Formula & Space group & System & Method & Remark & Result \\
\hline
Si$_{0.5}$Ge$_{0.5}$(100)-(2×1) with one H on each dimer atom, after exchanging 3.3 H per nm² for Cl & - & 1.23 nm^2 surface supercell & r2SCAN+rVV10 & from a provisional projection; one random arrangement of the alloy & mean ICOHP per Cl–Si bond, added Cl with 1 Si neighbours -7.03 eV; mean ICOBI per Cl–Si bond, added Cl with 1 Si neighbours 0.89 \\
intermediate in the aqueous cleavage of the Si-O bond of Si(OH)3-OAs(OH)2 (a cluster model of arsenic-doped oxide) by HF & - & 3 further explicit waters, etchant at 1 mol/L, associative path; at this point: adduct & B3LYP-D4/C-PCM & - & silicon–oxygen separation along the bond to the leaving group 1.678 angstrom; Si–F distance to the incoming group 1.730 angstrom; angle subtended at the central atom by the added group and the leaving group 91 deg \\
non-crystalline HfO$_{2}$ with 6.7 surface OH groups per square nanometer & - & bis(ethylcyclopentadienyl)ruthenium adsorbed on a full inhibitor layer of (dimethylamino)trimethylsilane (bound by SiMe3(NMe2) + H* → SiC3H9* + C2H7N; 2.5 per nm²), 1.19 nm² supercell, gas pressure 10 Pa & transition-state theory on HSE06-D3(BJ)//r2SCAN+rVV10 & not checked against measurements; one patch of a glass that a learned potential made; with estimated vibrations & log10 of the fractional coverage of physisorbed or chemisorbed intact molecules in equilibrium with the gas at 250 °C, not counting reactions -5.5 \\
diamond-cubic Ge & Fd$\bar{3}$m & Ni interstitial defect (Ni$_{\mathrm{i}}$), charge state 0, 1×10²⁰ defects per cm³ & PBEsol (partly with r2SCAN force constants) + T-matrix and Boltzmann transport & the same calculation in r2SCAN missed its lab check; the host's gap nearly or wholly closes in this functional; rough, as an atom is too loosely held to be harmonic; sensitive to a small gap between the defect's levels & lattice thermal conductivity at 300 K with defect scattering from force-constant changes only (defect mass neglected) 37.7 W/(m K) \\
gaseous InMe3(PH3)⁺ & - & doublet, cation of: trimethyl(phosphine)indium & ωB97X-D3(BJ) & - & minimum In–C distance between central atom and ligand 2.109 angstrom; longest In–C distance from the central atom to a ligand 2.606 angstrom; In–P distance 2.733 angstrom; minimum C-In-C angle 96 deg; maximum C-In-C angle 153 deg; C-In-P bond angle (min.) 92 deg \\
first intermediate in the aqueous cleavage of the Ti-N bond of Ti(OH)3-NHTi(OH)3 (a cluster model of the oxidised surface of a nitride of Ti) by HF2⁻ with NH4⁺ & - & 3 further explicit waters, etchant at 1 mol/L, its parts already together, a path on which the metal first binds the new group; at this point: with the bond whole and a new group other than water on the metal & B3LYP-D4/C-PCM & - & titanium–nitrogen separation along the bond to the leaving group 2.216 angstrom; Ti–F distance to the incoming group 1.846 angstrom; angle subtended at the central atom by the added group and the leaving group 88 deg \\
cyclo[C(CH3)(SiH3)CHCHCHCH] adsorbed on Si-terminated PtSi(011) (axes b < a < c) & - & - & rev-vdW-DF2 & this method missed its lab check & adsorption energy E$_{ads}$ (negative = bound) -1.81 eV; energy of formation from CH$_{4}$(g), SiH$_{4}$(g) and H$_{2}$(g) 4.80 eV \\
amorphous indium-zinc oxide (1:3 In:Zn) & - & Zn atom (bonded to 4 O; 3.12 Å from the defect) at an O vacancy (charge +2; the missing O was bonded to 1 In and 3 Zn; nearest metals Zn at 1.7 Å, In at 2.0 Å, Zn at 2.6 Å, Zn at 3.1 Å and Zn at 3.2 Å) & HSE06 on r2SCAN geometries & such values missed their lab check; a learned potential made the glass & ⁶⁷Zn C_Q -18.1 MHz \\
reduced-density amorphous InGaZnO$_{4}$ (ρ = 4.75 g cm⁻³) & - & Zn atom (bonded to 4 O; 2.75 Å from the defect) at interstitial H (charge -1; as H on metal; nearest metals Ga at 1.6 Å, In at 2.6 Å, Zn at 2.7 Å, In at 3.4 Å and Ga at 3.6 Å) & LAK on r2SCAN geometries & such values missed their lab check; a learned potential made the glass; usually not the lowest form at this charge & ⁶⁷Zn C_Q -11.5 MHz \\
gas-phase silylation Al(CH3CH(CH3)O)(CH3)2 + Si2H6 → Al(CH3CH(CH3)O)(SiH3)(CH3) + SiH3CH3 & - & - & transition-state theory with Eckart tunneling on ωB97M-V//ωB97X-D3(BJ) & not checked against measurements & log10 per-collision reaction probability (HPL, 100 °C) -27.7; log10 per-collision reaction probability (HPL, 200 °C) -23.3; log10 per-collision reaction probability (HPL, 300 °C) -20.4; log10 per-collision reaction probability (HPL, 400 °C) -18.4 \\
polar orthorhombic ZrO$_{2}$ (space group 29) with a cation-site Ce fraction of 6.25% & - & (001) epitaxial film, biaxial strain of -1%, alloy modelled by one Zr$_{30}$Ce$_{2}$O$_{64}$ SQS, spatially uniform switching via a tetragonal structure & DFT-PBEsol & not checked against measurements & energy barrier for polarization reversal 31.7 meV per formula unit; energy of the switched state referenced to the as-built state, dopants staying on the same sites 2.5 meV per formula unit; half of the polarisation reversal 2P_s along the c-axis 54.4 μC/cm2 \\
bare hexagonal La2O3(0001) & - & Cl atom (in Cl3Hf; bonded to Hf) of the adsorbed product of the step HfCl4 → HfCl3* + Cl*, coverage 0.83 per nm² & r2SCAN+rVV10 & the product may have lower forms & Cl-Hf bond distance 2.38 angstrom; vertical distance above the highest heavy atom of the adsorbate-free surface 4.3 angstrom \\
gas-phase reaction Al(CH3)ClF → AlClF + CH3 & - & - & ωB97M-V//PBE0-D3(BJ) & not checked against measurements & Δ$_{r}$H(298 K) 362.5 kJ/mol \\
free-standing ZrO$_{2}$ slab (parent phase: polar orthorhombic Pca21, orientation: (111), cation layers: 5) & - & P ∥ c, 3 NH$_{3}$(ads) per face, 46 Å² cell & r2SCAN+rVV10 & not checked against measurements; the lowest empty level may be a vacuum state; sensitive to the arrangement of H; the k-mesh can miss a band edge & EA of the positively polarized surface 0.59 eV; E$_{vac}$ − E$_{CBM}$ at the negative polar face 1.90 eV; calculated bandgap (counting any surface states) 2.54 eV \\
bare Ir(111) & - & C atom (bonded to 3 H and N; one of 8 alike) of intact adsorbed Sn(NMe2)4, coverage 0.98 per nm² & r2SCAN ΔSCF on r2SCAN+rVV10 geometries & not checked against measurements; partly dissociated, with a bond stretched by over 18%; at best metastable, as a reacted form is lower & C 1s initial-state CLS (vs. C bonded to 3 H and N in gas-phase TDMASn, adsorbate-free surface work function added) 1.24 eV \\
gas-phase reaction SiI2(CH3)2 → SiI2CH2 + CH4 & - & - & transition-state theory on PBE0-D3(BJ) with Lindemann falloff & the same calculation in ωB97M-V missed its lab check on main-group rates & log10 k(T, p) in s⁻¹ for T = 300 °C, p = 100 Pa, bath gas N$_{2}$ -20.4 \\